Computed values

tetragonal Sr4CaO5 [I4/m], Cr atom occupying a Ca lattice site / HSE06 (remark: further charges may be stable) / trap level Et − Ev (+3/+2) 0.67 eV / trap depth Ec − Et (+3/+2) 4.21 eV / trap level Et − Ev (+2/+1) 1.39 eV / trap depth Ec − Et (+2/+1) 3.49 eV / trap level Et − Ev (+1/0) 2.93 eV / trap depth Ec − Et (+1/0) 1.95 eV
cubic In3AlP4 [P-43m], Sn atom occupying an In lattice site / r2SCAN with HSE06 band edges / trap level Et − Ev (+1/0) 1.99 eV / trap depth Ec − Et (+1/0) 0.02 eV
α-quartz SiO2, pair made of a Hf atom occupying a Si lattice site and a C atom occupying an O lattice site / HSE06 (remark: C_O–Hf_Si(+3) has rearranged away from the named sites; C_O–Hf_Si(+3) may not be converged; C_O–Hf_Si(+2) may not be converged; the host may rearrange around C_O–Hf_Si(+2); the host may rearrange around C_O–Hf_Si(+3)) / trap level Et − Ev (+3/+2) 0.93 eV / trap depth Ec − Et (+3/+2) 6.86 eV
orthorhombic Ca2PdO4 [Pbam], Ca monovacancy / r2SCAN with HSE06 band edges / trap level Et − Ev (−1/−2) 0.97 eV / trap depth Ec − Et (−1/−2) 1.47 eV
hexagonal La2O3 [P-3m1], La monovacancy / r²SCAN (remark: the host may rearrange around v_La(0); the host may rearrange around v_La(-1)) / trap level Et − Ev (0/−1) 0.44 eV
hexagonal Dy3CuGeSe7 [P63], Cu-on-Dy antisite defect / HSE06 (remark: further charges may be stable; 4f levels left out) / trap level Et − Ev (0/−1) 0.11 eV / trap depth Ec − Et (0/−1) 1.92 eV / trap level Et − Ev (−1/−2) 0.95 eV / trap depth Ec − Et (−1/−2) 1.09 eV
orthorhombic Zn2TaN3 [Cmc21], Ta-on-Zn antisite defect / r2SCAN with HSE06 band edges / trap level Et − Ev (+3/+2) 1.99 eV / trap depth Ec − Et (+3/+2) 1.51 eV / trap level Et − Ev (+2/+1) 2.05 eV / trap depth Ec − Et (+2/+1) 1.44 eV / trap level Et − Ev (+1/0) 3.05 eV / trap depth Ec − Et (+1/0) 0.44 eV
monoclinic Bi2TeO6 [P21/c], O self-interstitial / r2SCAN with HSE06 band edges / trap level Et − Ev (+2/+1) 0.79 eV / trap depth Ec − Et (+2/+1) 4.13 eV / trap level Et − Ev (+1/0) 1.60 eV / trap depth Ec − Et (+1/0) 3.32 eV / trap level Et − Ev (0/−2) 2.48 eV / trap depth Ec − Et (0/−2) 2.43 eV